Computed values

r2SCAN+rVV10 predicts that a single adsorbed tungsten atom on (111)-oriented gold strained 1.5% in biaxial tension has a ΔE(hcp − fcc) of 0.005 eV.